When Fe2PtAl3 (P4/mmm, tetragonal) is calculated with r²SCAN (remark: doubtful: it includes the strain energy of another functional's geometry), the heat of formation is -0.5 eV/atom.
We ran AM05 on a Fe atom occupying a Ru lattice site (next to 7 Ru and 6 Si) in Ru5Si3 (Pbam, orthorhombic) (1 out of 20) (remark: doubtful: the result may owe much to the strain of another method's geometry) and found that its N(E) within ~0.4 eV of E_F is 0.744 states/eV per atom.
We ran r²SCAN+rVV10 on the (101) surface of Sr2PdGa10 (I4/mmm) (12.9 Å film) and found that its work function is 4.1 eV.
When a neutral Y vacancy (12-fold site) in Y2Ge (P31m) (27-atom cell, Y-rich) is calculated with HSE (remark: doubtful: it includes the strain energy of another functional's geometry), the ΔE_f is 1.5 eV.
When S substituting for Cl (12-fold site) in Ba2SrCl6 (P-62m) (2.78% S) is calculated with DD-r²SCANH (remark: doubtful), the computed largest energy gap near the Fermi level is 3.867 eV.
We ran PBEsol+D3 on Cs2LiSb (Cmcm) (remark: doubtful: it includes the strain energy of another functional's geometry) and found that its heat of formation is -0.6 eV/atom.
When Rb2CuAgZn2S4 (C2/m) is calculated with HSE, the heat of formation is -0.9 eV/atom.
When ZrCoSiGe (R3m) is calculated with GGA-PBEsol, the N(E) within ~0.4 eV of E_F is 0.559 states/eV per atom.
When Rb4Al2InGa3 (Cm, monoclinic) is calculated with PET-OMat-S (machine-learned potential), the aggregate shear-wave velocity V_S is 1.836 km/s and the elastic Debye temperature θ_D is 188.8 K.
We ran r²SCAN on a Fe atom occupying a Sc lattice site in Sc2C (P-3m1, trigonal) (1 out of 18) (remark: doubtful: the cells may be in different spin or electronic states, so their differences needn't come from the stated change) and found that its N(E) within ~0.4 eV of E_F is 0.537 states/eV per atom.
We ran LDA on neutral Al on the W site in Ti4WAl2C3 (R3m, rhombohedral) (40 atoms per supercell) and found that its N(E) within ~0.4 eV of E_F is 0.369 states/eV per atom.
When the (110) facet of FeRhCoGa (F-43m, cubic) (film 8.2 angstroms in thickness) is calculated with GGA-PBEsol, the E_surf is 2.1 J/m^2.
We ran r²SCAN on a thin film exposing the (001) face of SrMg2Ag (approx. thickness 13 Å, Cd instead of the outermost Mg) and found that its computed electronic band gap is 0.0 eV.
When the (10-10) facet of MgCuAs (P6_3mc, hexagonal) (film 7.1 angstroms in thickness) is calculated with HSEsol, the IP is 4.6 eV.
When an Ir atom occupying a Ru lattice site in Ca6RuO8 (Fm-3m, cubic) (1 out of 4) is calculated with rVV10, the N(E) within ~0.4 eV of E_F is 0.294 states/eV per atom, the spin polarization near E_F is -64.16 %, the M_tot per cell is 7.167 μ_B and the maximum atom-resolved spin moment is 1.636 μ_B.
We ran r²SCAN on a neutral Zr-on-La antisite in LaZrGe (P4/nmm) (24-atom cell, from the pure elements) and found that its ΔE_f is 0.6 eV.